Compound  Case  Method  Volume per cation site (at the transition state) [Å³]  Computed band gap (at the transition state) [eV]
polar orthorhombic (Pca21) HfO2 with Ca on 6.25% of the cation sites and compensating vacancies on 3.12% of the O sites  (001) film at -2% biaxial strain, one quasi-random Hf30Ca2O62 cell, lowest unconstrained path found for polarization reversal in 32 formula units  r2SCAN+rVV10  32.68  4.06